First-principles data

Compound & Space group & Case & Method & Remark & Result \\
\hline
(103) GdPd$_{2}$Ge$_{2}$ surface & #139 & Pd termination above Ge & r²SCAN & - & specific surface energy 1.06 J/m^2 \\
Al2BiSb & I-42d & interstitial Bi & r²SCAN+rVV10 with HSE06 band edges & further charges may be stable & free-to-bound emission linewidth at 300 K (hole capture in charge state -1) 0.21 eV \\
(110) Li$_{4}$UO$_{5}$ surface & #87 & Li termination above O & r²SCAN & - & mean of the two principal surface stresses (tension positive) -0.5 N/m \\
LaBiO4 & C2/c & Mg on La's site & HSE06 & - & (3+/2+) defect level above the top of the valence band 1.10 eV; (3+/2+) defect level below the bottom of the conduction band 1.35 eV; (2+/+) defect level above the top of the valence band 1.15 eV; (2+/+) defect level below the bottom of the conduction band 1.30 eV; (+/-) defect level above the top of the valence band 1.26 eV; (+/-) defect level below the bottom of the conduction band 1.19 eV \\
RhTe6I3 & R-3c & I vacancy & HSE06 & - & (+/0) defect level above the top of the valence band 1.04 eV; (+/0) defect level below the bottom of the conduction band 0.39 eV; (0/-) defect level above the top of the valence band 1.15 eV; (0/-) defect level below the bottom of the conduction band 0.28 eV \\
α-quartz SiO2 & P3221 & C on O's site next to S on O's site & r²SCAN & C_O–S_O(-1) has rearranged away from the named sites & E$_{b}$ (positive means attraction) for (C$_{\mathrm{O}}$–S$_{\mathrm{O}}$)$^{-}$ from C$_{\mathrm{O}}^{-}$ + S$_{\mathrm{O}}^{0}$ 0.93 eV \\
(121) Sc$_{3}$Ni$_{4}$Si$_{4}$ surface & #71 & Ni termination above Si & r²SCAN & - & specific surface energy 1.70 J/m^2 \\
SrGaAlS$_{4}$ & #125 & substitutional magnesium impurity at the gallium site (MgGa) & r²SCAN with HSE06 band edges & further charges may be stable & number of unpaired electrons in the 0 charge state 1; number of unpaired electrons in the -1 charge state 0.00 \\
Zr$_{0.65}$Hf$_{0.35}$Se$_{3}$ & #11 & random mixed crystal & r²SCAN+rVV10 & - & average nearest-neighbor distance d(Hf–Se) 2.76 angstrom; average nearest-neighbor distance d(Zr–Se) 2.78 angstrom \\
wurtzite GaN & P63mc & Cd on Ga's site next to Li on Ga's site & r²SCAN & the host may rearrange around Cd_Ga–Li_Ga(0) & (0/2-) defect level above the top of the valence band 0.44 eV \\
(11$\bar{1}$) CuAlSeS surface & #9 & S termination above Al, from the bulk band edges & r²SCAN & - & electron affinity χ 3.55 eV \\
α-GaPO$_{4}$ & - & substitutional fluorine impurity at the oxygen site (FO), 6c site (0.13, 0.73, 0.8), most favorable growth conditions for this defect & r²SCAN with HSE06 band edges & - & formation energy E$_{f}$ of the defect with charge +1 for a Fermi level at the top of the valence band -2.98 eV; formation energy E$_{f}$ of the defect with charge 0 for a Fermi level at the top of the valence band 2.54 eV; formation energy E$_{f}$ of the defect with charge -1 for a Fermi level at the top of the valence band 6.05 eV \\
W$_{3}$O$_{8}$ & #55 & neutral oxygen vacancy (VO), 4g (0.11, 0.99, 0), oxygen-rich growth & r²SCAN+U & - & formation energy of the unrelaxed defect 5.52 eV; total magnetic moment change ΔM 0.1 Bohr magnetons \\
Al$_{2}$SiTe & #122 & tellurium antisite on the silicon site (TeSi), at the allowed chemical potentials that minimize its formation energy & r²SCAN+rVV10 with HSE06 band edges & further charges may be stable & formation energy E$_{f}$ of the defect with charge +2 for a Fermi level at the top of the valence band -0.97 eV; formation energy E$_{f}$ of the defect with charge +1 for a Fermi level at the top of the valence band 0.47 eV; formation energy E$_{f}$ of the defect with charge 0 for a Fermi level at the top of the valence band 2.02 eV \\
(110) LiBa$_{2}$N surface & #137 & LiBa termination above N & r²SCAN+rVV10 & - & electron work function 2.19 eV \\
CeHf$_{3}$O$_{8}$ & #2 & oxygen vacancy (VO), Wyck. 2i, x/a = 0.07, y/b = 0.98, z/c = 0.62 & r²SCAN with HSE06 band edges & further charges may be stable & free-to-bound emission linewidth at 300 K (hole capture in charge state +1) 0.39 eV \\
ZnPtF$_{6}$ & #148 & platinum antisite on the zinc site (PtZn) & DD-RSH-CAM & - & (2+/+) defect level above the top of the valence band 2.26 eV; (2+/+) defect level below the bottom of the conduction band 5.23 eV; (+/0) defect level above the top of the valence band 3.97 eV; (+/0) defect level below the bottom of the conduction band 3.52 eV \\
Ca$_{5}$MgTe$_{6}$ & #12 & tellurium interstitial (Te$_{\mathrm{i}}$) & HSE06 & further charges may be stable & (2+/0) defect level above the top of the valence band 0.40 eV; (2+/0) defect level below the bottom of the conduction band 1.97 eV; (0/2-) defect level above the top of the valence band 2.36 eV; (0/2-) defect level below the bottom of the conduction band 0.02 eV \\
gamma-TaON & - & hydrogen in an interstitial position (H$_{\mathrm{i}}$), at the allowed chemical potentials that minimize its formation energy & r²SCAN with HSE06 band edges & - & formation energy E$_{f}$ of the defect with charge +1 for a Fermi level at the top of the valence band -1.29 eV; formation energy E$_{f}$ of the defect with charge -1 for a Fermi level at the top of the valence band 4.80 eV \\
ZrVO4 & P2/c & (11-1) surface, ending in O over 2 O & r²SCAN+U & - & specific surface energy 1.02 J/m^2 \\
(11$\bar{2}$0) Y$_{6}$IrO$_{12}$ surface & #148 & Y termination above O, from the bulk band edges & r²SCAN & - & ionization energy 4.12 eV \\
MgCdSi$_{2}$As$_{4}$ & #82 & substitutional lithium impurity at the cadmium site (LiCd), at the allowed chemical potentials that minimize its formation energy & r²SCAN with HSE06 band edges & - & formation energy E$_{f}$ of the defect with charge 0 for a Fermi level at the top of the valence band 1.06 eV; formation energy E$_{f}$ of the defect with charge -1 for a Fermi level at the top of the valence band 1.09 eV \\
cubic V$_{3}$Si & - & isolated Ba impurity & r²SCAN & it replaces Si & ΔH$_{soln}$ (at solute saturation) 4.82 eV; volume change of the host lattice 8.8 Å³ per solute atom \\
MgPSeS$_{2}$ & #12 & - & r²SCAN+rVV10 & - & area-normalized exfoliation energy 14.2 meV Å⁻²; exfoliation energy E$_{exf}$ 47 meV per atom; exfoliation energy E$_{exf}$ referenced to a more stable stacking sequence 14.7 meV Å⁻²; ionization potential (IP) of the isolated layer 6.58 eV; 1L electron affinity 3.64 eV \\